Simulation summary

At the r2SCAN meta-GGA level, the recoil ejection of Br from the surface of (111) face of silicon with Br at a coverage of 0.9 nm⁻² substituting for H in an original termination of one H per outermost atom (kick along the outward normal to the Br atom, which has 1 Br-Si bond to the surface and is outermost, 1.15 nm² cell at 0 K) (remark: Bader's method divides the host's own bonds unreliably) shows a mean partial charge from Bader analysis on the silicon attached to it before momentum transfer of 0.43 e.